| crystal | space group | case | method | remark | result |
|---|---|---|---|---|---|
| MgCd4S3Se2 | R3m | (11-20) surface, 4.2 Å film | MS0 | doubtful: it includes the strain energy of another functional's geometry | surface energy per unit area 0.33 J/m² |
| Cd3ZnSe2Te2 | Amm2 | neutral Zn vacancy, 32-atom cell | HSE06 | doubtful: the run may have ended in a false, metastable or unconverged electronic or spin state | calculated largest eigenvalue gap in the neighborhood of the Fermi level 1.521 eV; calculated gap between the highest occupied and lowest unoccupied levels 0.000 eV |